We ran LDA on P3Sn (Pmm2) (on the lattice of SnAs3) (remark: without LO-TO splitting) and found that its highest zone-center phonon frequency is 341 cm-1. When O3PbW (Pm-3m) is calculated with LDA, the volume is 12 Å³/atom. When C4Nb3Si2Ti3 (P3m1) is calculated with MS1 (remark: doubtful: it includes the strain energy of another functional's geometry), the formation energy is -0.7 eV/atom. When LaRu2P2 (I4/mmm) is calculated with r2SCAN (remark: doubtful), the density of states within about 0.2 eV of the Fermi level is 0.525 states/eV per atom.